Computed values

When Fe₂CoNi₂ (I4mm, #107) (uniaxial [001] strain of -2.4%) is calculated with MACE-MPA-0 (machine-learned potential), the atomic volume is 11.3 Å^3/atom.
We ran r2SCAN on HfTaCSi (R3m) and found that its atomic volume is 14.7 Å^3/atom.